First-principles data

At the r²SCAN+rVV10 level, GeO2(100) [P42/mnm] covered by KMgF3(100) [Pm-3m] shows a work of separation W_sep of 0.305 J m⁻², a shortest interatomic distance across the interface of 2.37 angstrom and an interface dipole of 0.0572 eV.